Calculated properties

When orthorhombic TaNb3O8 (tantalum niobium oxide) (Cmmm) is calculated with DFT-PBE, the volume is 12.0 Å³/atom. We ran DFT (LDA) on trigonal ZrSi5C6 (P3m1) and found that its calculated smallest direct gap is 0.960 eV.